tetragonal Ta<sub>4</sub>Mo<sub>2</sub>Ni<sub>16</sub>Ge<sub>7</sub> [I4/mmm], C<sub>i</sub>; r2SCAN; binding energy of one added C atom: 1.92 eV; volume that one added C atom takes up: -1.5 Å³; change of the cell's net moment with one C atom added: 1.79 μB
PaCo3B2 [P6/mmm], interstitial C; r2SCAN; binding energy of one added C atom: -1.43 eV; volume that one added C atom takes up: 8.6 Å³; change of the cell's net moment with one C atom added: -1.12 μB
cubic TaNi<sub>4</sub>Zn [F-43m], C<sub>i</sub>; r2SCAN; binding energy of one added C atom: -1.73 eV; volume that one added C atom takes up: 9.3 Å³; change of the cell's net moment with one C atom added: 1.12 μB
rhombohedral Mg<sub>2</sub>Ni<sub>3</sub>Ga [R-3m], C<sub>i</sub>; r2SCAN; binding energy of one added C atom: -1.61 eV; volume that one added C atom takes up: 9.0 Å³; change of the cell's net moment with one C atom added: 0.00 μB